At the LDA level, YGaGe2 (yttrium gallium germanide) (space group P4/mmm, #123) shows a volume of 18.5 Å³ per atom.
At the vdW-DF3-opt2 level, Ca2CdS3 (space group Immm) shows a volume of 23.1 Å³ per atom.